Calculated properties

D022-TiGa3 (I4/mmm) | r²SCAN | ρ(300 K): 12.0 micro-ohm cm
cubic PtSbS (P2_13) | r²SCAN | ρ(300 K): 75.0 micro-ohm cm
Ti6Ni7Al16 (Fm-3m) | r²SCAN | ρ(300 K): 61.0 micro-ohm cm
tetragonal SnZn2Hf (P4/mmm) | r²SCAN | ρ(300 K): 12.0 micro-ohm cm
YHg3 (P63/mmc) | PBEsol + SOC | ρ(300 K): 33.0 micro-ohm cm
L12 Cu3Pd (Pm-3m) | r²SCAN | ρ(300 K): 2.8 micro-ohm cm
β1-AlCu3 | r²SCAN | ρ(300 K): 4.4 micro-ohm cm
hexagonal In3IrRhZr3 (P-6) | PBEsol + SOC | ρ(300 K): 38.0 micro-ohm cm
NiSbSe (P213) | PBEsol + SOC | ρ(300 K): 30.0 micro-ohm cm
tetragonal Cu2As (P4/nmm) | r²SCAN | ρ(300 K): 14.0 micro-ohm cm
hexagonal Pd2Ge (P-62m) | r²SCAN | ρ(300 K): 17.0 micro-ohm cm
hexagonal Al9Co2Sr (P6/mmm) | r²SCAN | ρ(300 K): 12.0 micro-ohm cm
ZrPtGa (P-62c) | PBEsol + SOC | ρ(300 K): 170.0 micro-ohm cm
orthorhombic PtNi2 (Cmcm) | PBEsol | ρ(300 K): 4.3 micro-ohm cm
hexagonal Au6Ca2Ge3 (P-62m) | PBEsol + SOC | ρ(300 K): 56.0 micro-ohm cm
L12 Pt3Zr | r²SCAN | ρ(300 K): 11.0 micro-ohm cm
Heusler InTiCu2 | r²SCAN | ρ(300 K): 18.0 micro-ohm cm
cubic Laves phase W2Zr | PBEsol + SOC | ρ(300 K): 12.0 micro-ohm cm
hexagonal Ru6MgP4 (P-6m2) | r²SCAN | ρ(300 K): 44.0 micro-ohm cm
CsCl-type TlY (Pm-3m) | PBEsol + SOC | ρ(300 K): 43.0 micro-ohm cm
BaPt2Ga4 (Immm) | r²SCAN | ρ(300 K): 17.0 micro-ohm cm
orthorhombic CuNi3 (Pmmm) | PBEsol | ρ(300 K): 2.4 micro-ohm cm
hexagonal Sn2Pd4YLa (P-6m2) | PBEsol + SOC | ρ(300 K): 23.0 micro-ohm cm
rhombohedral CrMn3Se8 (R-3m) | PBEsol | ρ(300 K): 120.0 micro-ohm cm